Simulation summary

LAK on r2SCAN geometries run on amorphous phase of In-Ga-Zn-O with 1:3:6 cation stoichiometry, Zn atom (neighbours O at 1.93, 1.95 and 2.09 Å; nearest metal Ga at 2.68 Å; 4.52 Å from the defect) at an O vacancy holding one H (charge 0; as H on metal; the missing O was bonded to 1 Ga and 3 Zn; nearest metals Ga at 1.8 Å, Zn at 2.0 Å, Zn at 2.0 Å, Zn at 2.6 Å and In at 3.3 Å) (remark: not checked against measurements; a learned potential made the glass; the isotropic part lacks core polarization; this form is never the stable one in HSE06) finished: isotropic part of the ⁶⁷Zn hyperfine interaction = 35.8 MHz, ⁶⁷Zn hyperfine coupling Axx (smallest-magnitude principal value) = 22.7 MHz, intermediate-magnitude principal component of the zinc-67 hyperfine interaction = 33.1 MHz, principal ⁶⁷Zn hyperfine coupling constant of largest magnitude = 51.4 MHz
r²SCAN run on amorphous Ga-Zn-O with Ga:Zn = 2:1, Zn atom (neighbours O at 1.91, 1.95, 1.97 and 2.07 Å; nearest metal Ga at 2.98 Å; 3.6 Å from the defect) at an O vacancy holding one H (charge 0; as H on metal; the missing O was bonded to 2 Ga and 1 Zn; nearest metals Zn at 1.6 Å, Ga at 1.9 Å, Ga at 2.2 Å, Zn at 3.3 Å and Zn at 3.6 Å) (remark: not checked against measurements; a learned potential made the glass; the isotropic part lacks core polarization; this form is never the stable one in HSE06) finished: isotropic part of the ⁶⁷Zn hyperfine interaction = -10.0 MHz, ⁶⁷Zn hyperfine coupling Axx (smallest-magnitude principal value) = -9.4 MHz, intermediate-magnitude principal component of the zinc-67 hyperfine interaction = -10.1 MHz, principal ⁶⁷Zn hyperfine coupling constant of largest magnitude = -10.6 MHz
r²SCAN run on a-InGaZnO4 (cooling rate 270 K/ps), Zn atom (neighbours O at 1.92, 1.97 and 2.02 Å; nearest metal Zn at 2.79 Å; 2.13 Å from the defect) at an O vacancy (charge +1; the missing O was bonded to 1 In, 1 Ga and 2 Zn; nearest metals Ga at 1.8 Å, Zn at 2.1 Å, In at 2.3 Å, Zn at 2.7 Å and Ga at 3.5 Å) (remark: not checked against measurements; a learned potential made the glass; it may ionize in a larger cell; the isotropic part lacks core polarization; this form is never the stable one in HSE06) finished: isotropic part of the ⁶⁷Zn hyperfine interaction = 136 MHz, ⁶⁷Zn hyperfine coupling Axx (smallest-magnitude principal value) = 129 MHz, intermediate-magnitude principal component of the zinc-67 hyperfine interaction = 131 MHz, principal ⁶⁷Zn hyperfine coupling constant of largest magnitude = 148 MHz
r²SCAN run on amorphous Ga-Zn-O with Ga:Zn = 1:2, Zn atom (neighbours O at 1.89, 1.96 and 2.03 Å; nearest metal Zn at 2.86 Å; 1.92 Å from the defect) at an O vacancy (charge +1; the missing O was bonded to 1 Ga and 3 Zn; nearest metals Zn at 1.6 Å, Zn at 1.9 Å, Zn at 2.2 Å, Ga at 3.2 Å and Zn at 3.2 Å) (remark: not checked against measurements; a learned potential made the glass; the isotropic part lacks core polarization; this form is never the stable one in HSE06) finished: isotropic part of the ⁶⁷Zn hyperfine interaction = 149 MHz, ⁶⁷Zn hyperfine coupling Axx (smallest-magnitude principal value) = 139 MHz, intermediate-magnitude principal component of the zinc-67 hyperfine interaction = 144 MHz, principal ⁶⁷Zn hyperfine coupling constant of largest magnitude = 165 MHz
HSE06 on r2SCAN geometries run on amorphous phase of In-Ga-Zn-O with 1:1:2 cation stoichiometry, Zn atom (neighbours O at 1.91, 1.98 and 2.05 Å; nearest metal In at 3.00 Å; 2.16 Å from the defect) at an O vacancy holding one H (charge 0; as H on metal; the missing O was bonded to 1 In and 2 Zn; nearest metals In at 1.6 Å, Zn at 2.2 Å, Zn at 2.4 Å, Zn at 3.1 Å and Ga at 3.4 Å) (remark: not checked against measurements; a learned potential made the glass; it may ionize in a larger cell; the isotropic part lacks core polarization; this form is never the stable one in HSE06) finished: isotropic part of the ⁶⁷Zn hyperfine interaction = 93.0 MHz, ⁶⁷Zn hyperfine coupling Axx (smallest-magnitude principal value) = 87.0 MHz, intermediate-magnitude principal component of the zinc-67 hyperfine interaction = 90.0 MHz, principal ⁶⁷Zn hyperfine coupling constant of largest magnitude = 103 MHz
LAK on r2SCAN geometries run on amorphous Ga-Zn-O with Ga:Zn = 1:1, Zn atom (neighbours O at 1.91, 1.93, 1.96 and 2.00 Å; nearest metal Ga at 3.10 Å; 7.06 Å from the defect) at an O vacancy holding one H (charge 0; as H on metal; the missing O was bonded to 1 Ga and 3 Zn; nearest metals Zn at 1.7 Å, Zn at 2.0 Å, Ga at 2.2 Å, Zn at 2.3 Å and Ga at 3.3 Å) (remark: not checked against measurements; a learned potential made the glass; the isotropic part lacks core polarization; this form is never the stable one in HSE06) finished: isotropic part of the ⁶⁷Zn hyperfine interaction = 7.5 MHz, ⁶⁷Zn hyperfine coupling Axx (smallest-magnitude principal value) = 6.8 MHz, intermediate-magnitude principal component of the zinc-67 hyperfine interaction = 7.1 MHz, principal ⁶⁷Zn hyperfine coupling constant of largest magnitude = 8.7 MHz
r²SCAN run on amorphous phase of In-Ga-Zn-O with 1:3:2 cation stoichiometry, Zn atom (neighbours O at 1.93, 2.03, 2.03 and 2.05 Å; nearest metal Ga at 2.73 Å; 4.69 Å from the defect) at an O vacancy (charge +1; the missing O was bonded to 1 In, 1 Ga and 2 Zn; nearest metals Ga at 1.6 Å, Zn at 1.8 Å, In at 2.6 Å, Zn at 2.8 Å and Ga at 3.4 Å) (remark: not checked against measurements; a learned potential made the glass; the isotropic part lacks core polarization; this form is never the stable one in HSE06) finished: isotropic part of the ⁶⁷Zn hyperfine interaction = 11.7 MHz, ⁶⁷Zn hyperfine coupling Axx (smallest-magnitude principal value) = 10.6 MHz, intermediate-magnitude principal component of the zinc-67 hyperfine interaction = 11.1 MHz, principal ⁶⁷Zn hyperfine coupling constant of largest magnitude = 13.5 MHz
HSE06 on r2SCAN geometries run on amorphous In-Zn-O with In:Zn = 1:2, Zn atom (neighbours O at 1.93, 1.94, 2.07 and 2.08 Å; H at 1.79 Å; nearest metal Zn at 2.99 Å; 1.79 Å from the defect) at interstitial H (charge 0; as H on metal; nearest metals Zn at 1.8 Å, Zn at 2.0 Å, In at 2.2 Å, Zn at 3.1 Å and Zn at 3.1 Å) (remark: a learned potential made the glass; the structure isn't a minimum in HSE06; the isotropic part lacks core polarization; this form is never the stable one in HSE06) finished: isotropic part of the ⁶⁷Zn hyperfine interaction = -62.2 MHz, ⁶⁷Zn hyperfine coupling Axx (smallest-magnitude principal value) = -51.1 MHz, intermediate-magnitude principal component of the zinc-67 hyperfine interaction = -57.8 MHz, principal ⁶⁷Zn hyperfine coupling constant of largest magnitude = -77.7 MHz